Task: estimate the AM05 result for Zr<sub>2</sub>TaSn (space group No. 63).
Answer: DOS near E<sub>F</sub> (about ±0.2 eV) 0.848 states/eV per atom

Task: estimate the HSE06 result for LaNiRuSi<sub>2</sub> (space group No. 119) (using the LaNiRuGe<sub>2</sub> cell parameters).
Answer: DOS near E<sub>F</sub> (about ±0.2 eV) 0.321 states/eV per atom

Q: What does r2SCAN give for Zr<sub>2</sub>MgAl (space group No. 65) (using the Zr<sub>2</sub>ZnAl cell parameters)?
A: The DOS near E<sub>F</sub> (about ±0.2 eV) is 0.761 states/eV per atom, the isotropically averaged Drude plasma energy is 4.050 eV and the directionally averaged resistivity–mean free path product is 13.04 10⁻¹⁶ Ω m².

Q: What does r2SCAN give for Hf<sub>2</sub>MoPd (space group No. 225)?
A: The DOS near E<sub>F</sub> (about ±0.2 eV) is 0.374 states/eV per atom, the mean Fermi velocity ⟨v<sub>F</sub>⟩ is 4.443 10⁵ m/s, the G<sub>H</sub> is 76.68 GPa, the aggregate Young's modulus Y (VRH) is 200.4 GPa, the second-order elastic constant C<sub>11</sub> is 292.2 GPa and the second-order elastic constant C<sub>12</sub> is 113.1 GPa.

Task: estimate the HSE06 result for HfTiZnGa (space group No. 119).
Answer: DOS near E<sub>F</sub> (about ±0.2 eV) 0.583 states/eV per atom, mean Fermi velocity ⟨v<sub>F</sub>⟩ 3.938 10⁵ m/s, G<sub>H</sub> 49.19 GPa, aggregate Young's modulus Y (VRH) 129.4 GPa, second-order elastic constant C<sub>11</sub> 192.0 GPa and second-order elastic constant C<sub>12</sub> 70.26 GPa

Q: What does SCAN+rVV10 give for LaIr<sub>2</sub>B<sub>2</sub>N (space group No. 139) ([001] axis strained uniaxially by +1.6%)?
A: The DOS near E<sub>F</sub> (about ±0.2 eV) is 0.185 states/eV per atom, the ΔE vs. the undeformed cell is 2.901 meV/atom and the longitudinal stress in uniaxial tension (+) or compression (−) is 4.412 GPa.

Task: estimate the HSE06 result for TaRu2Si (space group P4/mmm).
Answer: DOS near E<sub>F</sub> (about ±0.2 eV) 0.532 states/eV per atom and mean Fermi velocity ⟨v<sub>F</sub>⟩ 5.161 10⁵ m/s

Task: estimate the LDA result for CaAuAl (space group No. 189) (using the CaCuAl cell parameters).
Answer: DOS near E<sub>F</sub> (about ±0.2 eV) 0.572 states/eV per atom

Task: estimate the PBEsol result for Ta<sub>3</sub>MoSiP<sub>3</sub> (space group No. 38).
Answer: DOS near E<sub>F</sub> (about ±0.2 eV) 0.235 states/eV per atom, G<sub>H</sub> 118.8 GPa, aggregate Young's modulus Y (VRH) 299.5 GPa, ν<sub>H</sub> 0.261, longitudinal wave speed c<sub>L</sub> in a polycrystal 5.970 km/s and aggregate shear-wave velocity V<sub>S</sub> 3.397 km/s

Task: estimate the r²SCAN+SOC result for Mo<sub>4</sub>Al<sub>3</sub> (space group No. 191) (using the Nb<sub>4</sub>Al<sub>3</sub> cell parameters) (remark: doubtful: the average over energy may be far from the value at the Fermi level itself, and can even change the other way).
Answer: DOS near E<sub>F</sub> (about ±0.2 eV) 0.687 states/eV per atom

As measured, Fe (Im-3m) has a shear modulus of 81.6 GPa (293 K, soft). As measured, Fe (ferrite, Im-3m) has a Young's modulus of 206 GPa.
Task: estimate the LDA result for Fe (iron) (space group No. 225) (remark: doubtful).
Answer: DOS near E<sub>F</sub> (about ±0.2 eV) 1.569 states/eV per atom, mean Fermi velocity ⟨v<sub>F</sub>⟩ 3.885 10⁵ m/s, G<sub>H</sub> 198.8 GPa, aggregate Young's modulus Y (VRH) 500.0 GPa, second-order elastic constant C<sub>11</sub> 505.2 GPa and second-order elastic constant C<sub>12</sub> 263.3 GPa

Q: What does LDA give for Al<sub>3</sub>Zr (zirconium trialuminide) (space group No. 123) (using the Mg<sub>3</sub>Zr cell parameters)?
A: The DOS near E<sub>F</sub> (about ±0.2 eV) is 0.814 states/eV per atom and the mean Fermi velocity ⟨v<sub>F</sub>⟩ is 4.000 10⁵ m/s.

Task: estimate the LDA result for WCuPtNi (space group No. 119).
Answer: DOS near E<sub>F</sub> (about ±0.2 eV) 0.792 states/eV per atom and mean Fermi velocity ⟨v<sub>F</sub>⟩ 2.738 10⁵ m/s

Task: estimate the HSE06 result for TaPt<sub>2</sub> (space group No. 71) (under an applied pressure of 3 GPa).
Answer: DOS near E<sub>F</sub> (about ±0.2 eV) 0.411 states/eV per atom and mean Fermi velocity ⟨v<sub>F</sub>⟩ 7.566 10⁵ m/s

Q: What does SOGGA give for Ta<sub>4</sub>C (space group No. 141)?
A: The DOS near E<sub>F</sub> (about ±0.2 eV) is 0.503 states/eV per atom.

Task: estimate the LDA result for Hf<sub>2</sub>GaC (space group No. 194).
Answer: DOS near E<sub>F</sub> (about ±0.2 eV) 0.290 states/eV per atom

Q: What does SCAN give for TiIrRhPt (space group No. 47) ([100] axis strained uniaxially by +1.5%)?
A: The DOS near E<sub>F</sub> (about ±0.2 eV) is 0.400 states/eV per atom and the mean Fermi velocity ⟨v<sub>F</sub>⟩ is 5.633 10⁵ m/s.

Q: What does PBEsol give for CuIr3 (space group Cmmm) (-1.2% uniaxial strain along [100])?
A: The DOS near E<sub>F</sub> (about ±0.2 eV) is 1.481 states/eV per atom, the mean Fermi velocity ⟨v<sub>F</sub>⟩ is 3.311 10⁵ m/s, the ΔE vs. the undeformed cell is 2.147 meV/atom and the longitudinal stress in uniaxial tension (+) or compression (−) is -4.590 GPa.

Task: estimate the PBEsol result for IrCoF6 (space group R-3) (pressure: 3 GPa).
Answer: DOS near E<sub>F</sub> (about ±0.2 eV) 0.758 states/eV per atom, spin polarisation near the Fermi level -70.29 % and largest on-site spin moment 2.744 μ_B

Task: estimate the LDA result for InCdVBr<sub>6</sub> (space group No. 149) (using the InMnVBr<sub>6</sub> cell parameters).
Answer: DOS near E<sub>F</sub> (about ±0.2 eV) 0.574 states/eV per atom, spin polarisation near the Fermi level 92.92 % and largest on-site spin moment 2.309 μ_B

Task: estimate the PBEsol result for AgAl<sub>7</sub> (space group No. 65) (remark: doubtful).
Answer: DOS near E<sub>F</sub> (about ±0.2 eV) 0.330 states/eV per atom

Task: estimate the OFR2 result for TiVGe (space group No. 139) ([100] axis strained uniaxially by +1%).
Answer: DOS near E<sub>F</sub> (about ±0.2 eV) 0.551 states/eV per atom

Task: estimate the PBEsol result for HfNbCu (space group P4/nmm) (on the lattice of HfMoCu).
Answer: DOS near E<sub>F</sub> (about ±0.2 eV) 0.747 states/eV per atom

Q: What does LDA give for Ga<sub>3</sub>Al<sub>2</sub>P<sub>4</sub>Bi (space group No. 160)?
A: The DOS near E<sub>F</sub> (about ±0.2 eV) is 0.107 states/eV per atom.

Q: What does LDA give for Ti<sub>3</sub>AlC (space group No. 221) (+2.4% (001) biaxial strain)?
A: The DOS near E<sub>F</sub> (about ±0.2 eV) is 0.639 states/eV per atom, the ΔE vs. the undeformed cell is 18.88 meV/atom and the mean biaxial stress (tension positive) is 8.687 GPa.

Q: What does r2SCAN give for In<sub>4</sub>NAs<sub>2</sub>Sb (space group No. 156)?
A: The DOS near E<sub>F</sub> (about ±0.2 eV) is 0.105 states/eV per atom.

Q: What does r2SCAN give for Au<sub>3</sub>InSb (space group No. 187)?
A: The DOS near E<sub>F</sub> (about ±0.2 eV) is 0.487 states/eV per atom.

Task: estimate the optB88-vdW result for NiCu2 (space group C2/m).
Answer: DOS near E<sub>F</sub> (about ±0.2 eV) 0.756 states/eV per atom

Q: What does r2SCAN give for Y<sub>2</sub>ZrP<sub>3</sub> (space group No. 139) (-1% (001) biaxial strain)?
A: The DOS near E<sub>F</sub> (about ±0.2 eV) is 0.248 states/eV per atom, the ΔE vs. the undeformed cell is 3.744 meV/atom and the mean biaxial stress (tension positive) is -2.897 GPa.

Task: estimate the r2SCAN result for Au<sub>3</sub>Al (space group No. 194).
Answer: DOS near E<sub>F</sub> (about ±0.2 eV) 0.305 states/eV per atom

Q: What does r2SCAN give for PdAuIn<sub>2</sub> (space group No. 225)?
A: The DOS near E<sub>F</sub> (about ±0.2 eV) is 0.236 states/eV per atom, the mean Fermi velocity ⟨v<sub>F</sub>⟩ is 12.09 10⁵ m/s, the isotropically averaged Drude plasma energy is 7.080 eV and the directionally averaged resistivity–mean free path product is 12.33 10⁻¹⁶ Ω m².

Q: What does optPBE-vdW give for Y<sub>2</sub>LiSb<sub>4</sub> (space group No. 115)?
A: The DOS near E<sub>F</sub> (about ±0.2 eV) is 0.396 states/eV per atom.